First-principles data

## Pnnm FeSe2(010) on I-42d SiO2(100)
r2SCAN+rVV10 results
shortest distance across: 1.89 Å